Simulation summary

Within r2SCAN+rVV10, the reaction W-O + H2S → W-SH + H-O of one molecule with one W-O bond in WO₃ glass (at one 1.7 Å bond picked for a low transition state, with the attacked W bonded to 4 O, and the leaving O to 1 W, at the transition state) (remark: a learned potential made the glass; other bonds change too; its cells are open ones, with large voids; the attacked bond doesn't fully break) is found to have an imaginary frequency ω_i of the unstable mode in an otherwise rigid glass of 819 cm⁻¹, a d(W–O) between the attacked and leaving atoms of 1.78 angstrom, a W···S separation of the attacked centre and the guest molecule's S of 3.53 angstrom, a S–H distance (S from the molecule, H the transferred atom) of 1.65 angstrom and a r(leaving O···transferred H) of 1.24 angstrom.

The reaction Ge-Ge + HCl → Ge-Cl + H-Ge of one molecule with one Ge-Ge bond in amorphous GeSe (at one 2.58 Å bond picked for a low transition state, with the attacked Ge bonded to 3 Se and 1 Ge, and the leaving Ge to 1 Se and 2 Ge at angles of 93° and 97° to the bond, at the transition state) was studied in r2SCAN+rVV10 (remark: a learned potential made the glass; the attacked bond doesn't fully break), where its imaginary frequency ω_i of the unstable mode in an otherwise rigid glass equals 583 cm⁻¹, its distance of the leaving Ge from the Ge under attack equals 2.52 angstrom, its Ge···Cl separation of the attacked centre and the guest molecule's Cl equals 3.12 angstrom, its Cl–H distance (Cl from the molecule, H the transferred atom) equals 1.72 angstrom and its r(leaving Ge···transferred H) equals 1.66 angstrom.

The reaction Ta-O + CH3OH → Ta-OCH3 + H-O of one molecule with one Ta-O bond in Ta₂O₅ glass (at one 1.97 Å bond picked for a low transition state and for a low product, with the attacked Ta bonded to 6 O, and the leaving O to 2 Ta at an angle of 171° to the bond, at the transition state) was studied in r2SCAN+rVV10 (remark: a learned potential made the glass; other bonds change too; the attacked bond doesn't fully break), where its imaginary frequency ω_i of the unstable mode in an otherwise rigid glass equals 339 cm⁻¹, its d(Ta–O) between the attacked and leaving atoms equals 2.14 angstrom, its Ta···O separation of the attacked centre and the guest molecule's O equals 2.90 angstrom, its O–H distance (O from the molecule, H the transferred atom) equals 1.25 angstrom and its r(leaving O···transferred H) equals 1.17 angstrom.

The reaction Y-O + NH3 → Y-NH2 + H-O of one molecule with one Y-O bond in Y₂O₃ glass (activated complex, typical 2.16 Å Y–O bond, attacked Y bonded to 6 O, the O that leaves bonded to 4 Y at 87°, 100° and 105° to the bond) was studied in r2SCAN+rVV10 (remark: a learned potential made the glass; other bonds change too; the attacked bond doesn't fully break), where its imaginary frequency ω_i of the unstable mode in an otherwise rigid glass equals 151 cm⁻¹, its d(Y–O) between the attacked and leaving atoms equals 2.69 angstrom, its Y···N separation of the attacked centre and the guest molecule's N equals 2.46 angstrom, its N–H distance (N from the molecule, H the transferred atom) equals 1.19 angstrom and its r(leaving O···transferred H) equals 1.30 angstrom.